## clean, distorted cubic TaN(100) surface, surface Ta atom (bonded to 5 N, and to F of the adsorbate; 0.5 Å below the adsorbate-free surface's top heavy atom) beside reacted HF (split into F (on Ta) and H (on Ta)), θ = 0.65 nm⁻²
PBEsol ΔSCF on r2SCAN+rVV10 geometries results
remark: its lab check passed, but had no case like this; the thin slab distorts; the surface is metastable, as it has a lower form; the slab is probably too thin, so it may be 0.4 eV off; other products may be lower
XPS chemical shift of Ta 4f7/2 from the substrate component: 0.22 eV